DFT results

HSE06 + spin-orbit coupling predicts that holes in AgZn2GaO4 (I-42m, #121) has a thermopower at 600 K for a doping level of 1e+18 cm⁻³ of 819 uV/K, a thermopower at 600 K for a doping level of 1e+19 cm⁻³ of 621 uV/K, a thermopower at 600 K for a doping level of 1e+20 cm⁻³ of 423 uV/K and a thermopower at 600 K for a doping level of 1e+21 cm⁻³ of 228 uV/K. r2SCAN+U and HSE06 predicts that MgCrBO4 (Pnma, #62) has a high-frequency dielectric constant of 3.45, an ε_ion of 4.36, a refractive index (RI) of 1.86, a linear birefringence of 0.143, a reflectance R (hν < Eg) of 0.090 and an electronic part of the polarisability (αel) of 6.83 Å³ per formula unit. r2SCAN and r2SCAN+rVV10 gives BaIn2Te4 (P4/nbm, #125) a total (electronic + ionic) dielectric constant of 11.3. DFT-r2SCAN gives La4O4SeS2 (Amm2, #38) (600 K) a median velocity of phonons carrying heat along the best-conducting direction of 1.8 km/s and a median lifetime of the phonons responsible for heat conduction along the easiest heat-flow direction of 4.9 ps. r2SCAN+rVV10 gives VOF3 (P21/c) (at 300 K) a size of cubic forces relative to harmonic forces in per cent for classical thermal motion of 15, a percentage contribution of four-phonon processes to the scattering of heat-carrying phonons of 13 and an off-diagonal contribution to lattice thermal conductivity in percent of 13. Experimentally, Hf (P63/mmc) has a bulk modulus of 109 GPa (300 K). DFT-r2SCAN gives omega-Hf a rate of change of the top mode's frequency with pressure of 1.2 cm-1/GPa, a mode gamma of the highest-energy phonon of 1.20, a smallest Gruneisen parameter of phonon modes at 50 cm-1 and above of 0.4 and an elastic bulk modulus of 112 GPa. DFT-r2SCAN predicts that Zn2SnSiN4 (I-4, #82) has an electron polaron coupling constant α of 0.497, an electron polaron binding energy Ep of 40 meV, a m*_pol (electron) of 0.24 m0, a hole Fröhlich coupling constant of 1.24, a hole polaron binding energy of 102 meV and a polaron mass for holes of 1.6 m0. r2SCAN and r2SCAN+rVV10 predicts that Al2SiTe (I-42d, #122) has a n (E ⊥ c) of 3.120 and a refractive index nc (E ∥ c) of 3.097. r2SCAN+rVV10 predicts that Rb2PtI6 (Fm-3m) (remark: has imaginary modes) has a most negative phonon frequency of -16 cm^-1, a highest phonon frequency ω_max of 184 cm^-1 and a highest zone-centre LO frequency of 184 cm^-1. r2SCAN+rVV10 predicts that Cu2MoSe4 (I-42m, #121) (600 K) has a lattice component of thermal conductivity (κl) of 2.2 W m⁻¹ K⁻¹, a kL (no isotope scattering) of 2.3 W m⁻¹ K⁻¹, a κL at 100 nm grain size of 1.7 W m⁻¹ K⁻¹, a phonon thermal diffusivity Dph of 1.3 mm²/s, a volumetric heat capacity at constant volume of 1.75 MJ/(m³ K) and a heat-capacity-weighted relative anharmonic linewidth (% of phonon frequency) of 3.2. DFT-r2SCAN predicts that Pt2Al3 (P-3m1) has a ħω_ph at 50% of cumulative ρ(77 K) of 13 meV. HSE06 + spin-orbit coupling predicts that Rb2Sn2O3 (R-3m, #166) has an intrinsic Seebeck coefficient along the a axis at 900 K of 233 uV/K and an intrinsic Seebeck coefficient along the c axis at 900 K of 243 uV/K. DFT-r2SCAN predicts that Mg31ZnO32 (Pm-3m) has an average linear thermal expansion coefficient at 300 K of 10.8 ppm/K, a linear thermal expansivity α averaged over the range 300–1000 K of 13.1 ppm/K, a fully quasi-harmonic thermal expansion coefficient at 300 K of 11.3 ppm/K, an average Gruneisen parameter at 300 K of 1.59, a thermal pressure coefficient γV at 300 K of 5.2 MPa/K and a zero-point volume expansion of 1.15 % of volume. DFT-r2SCAN predicts that MgGaCrS4 (Imma) has an enthalpy of formation of -1.11 eV per atom. r2SCAN + spin-orbit coupling gives Sr3P4 (Fdd2, #43) (remark: The undoped crystal's own electrons and holes change the coefficient by 10 μV/K or more up to 10¹⁸ per cm³ at 900 K, and the second set's often at heavier doping and lower temperature too. Those values hang on the gap, and on giving electrons and holes the same relaxation time. r2SCAN usually makes a gap too narrow. HSE06 gives these bands a gap of 1.49 eV) an undoped conductivity σ divided by scattering time τ at 600 K of 0.00028 ×10¹⁸ per Ω m s and an undoped conductivity σ divided by scattering time τ at 900 K of 0.017 ×10¹⁸ per Ω m s. r2SCAN + spin-orbit coupling predicts that n-type carriers in CuPtAsS2 (Cmc2_1, #36) (remark: The undoped crystal's own electrons and holes change the coefficient by 10 μV/K or more up to 10²⁰ per cm³ at 300 K, up to 10²⁰ at 600 K and up to 10²¹ at 900 K, and the second set's often at heavier doping and lower temperature too. Those values hang on the overlap, and on giving electrons and holes the same relaxation time. r2SCAN can close a real gap. HSE06 gives these bands a gap of 0.43 eV) has a thermopower at 600 K for a doping level of 1e+18 cm⁻³ of -42 uV/K, a thermopower at 600 K for a doping level of 1e+19 cm⁻³ of -47 uV/K, a thermopower at 600 K for a doping level of 1e+20 cm⁻³ of -90 uV/K and a thermopower at 600 K for a doping level of 1e+21 cm⁻³ of -103 uV/K.